BaCuAuP4 (space group No. 43) by r2SCAN0 (remark: doubtful: it includes the strain energy of another functional's geometry) → ΔE_mix vs. Fddd BaAu2P4 and Fddd BaCu2P4 -2.954 meV per atom
(100) Sc4IrBi2 surface (space group No. 140), 11.0 Å film by GGA-PBEsol → calculated electronic band gap 0.00 eV